DFT results

When Sn$_{2}$TlNaK$_{2}$O$_{6}$ (No. 8) is calculated with DFT (r2SCAN), the crystal density is 5.95 g/cm^3, the energy above the lowest-energy combination of other phases is 38 meV per atom and the cohesive energy is 4.05 eV atom⁻¹.
We ran DFT (r2SCAN) on Ti5NiCd2 (P4mm) and found that its bulk modulus B is 107 GPa.
When the (331) surface of Ac2Hf2O7 (Fd-3m) is calculated with DFT (r2SCAN), the specific surface energy is 1.24 J m⁻².
When Ti3WC4 (P63/mmc) is calculated with DFT (r2SCAN), the formation energy is -0.79 eV atom⁻¹.
We ran DFT (r2SCAN) on Li15FeO7N (Cm) and found that its crystal density is 2.43 g/cm^3, its energy above the lowest-energy combination of other phases is 171 meV per atom and its cohesive energy is 3.82 eV atom⁻¹.
When VCu$_{3}$O$_{4}$ (No. 2) is calculated with r²SCAN+U, the formation energy is -1.32 eV atom⁻¹.
We ran DFT (r2SCAN) on VCrN$_{2}$ (No. 187) and found that its bulk modulus B is 282 GPa.
We ran DFT (r2SCAN) on Pt$_{12}$Ba (No. 139) and found that its crystal density is 18.28 g/cm^3, its cohesive energy is 5.54 eV atom⁻¹ and its N(E$_{F}$) is 1.168 per eV per atom.
When PtCs$_{2}$Ge$_{2}$ (No. 2) (compare: mixture) is calculated with DFT (PBEsol), the E$_{g}$ (PBEsol) is 0.00 eV.
When the point defect $\mathrm{H_{i}}$ in Mg$_{5}$In$_{2}$Ga$_{4}$O$_{24}$P$_{4}$ (No. 12) is calculated with the study of a defect in DD-RSH-CAM (with r²SCAN's lattice and size correction), the donor level below the CBM (DD-RSH-CAM) is 0.83 eV, the acceptor charge transition level (CTL) of the defect above E$_{V}$ in DD-RSH-CAM is 6.23 eV, the distance of the deepest charge transition level from the closer band edge, calculated with DD-RSH-CAM is 0.83 eV and the DD-RSH-CAM defect formation energy of the +1 hydrogen interstitial at the valence band edge (relative to gaseous H$_{2}$) is -4.51 eV.
We ran DFT (PBEsol) on BaSc4Ru2Sn (Cmcm) (compare: mixture) and found that its volume V from the PBE functional revised for solids (PBEsol) is 22.99 Å³ per atom and its E$_{f}$ (PBEsol) is -0.555 eV atom⁻¹.
When the MgBi$_{2}$Te$_{4}$(001) surface (No. 12) is calculated with r²SCAN+rVV10, the ionisation energy is 5.12 eV.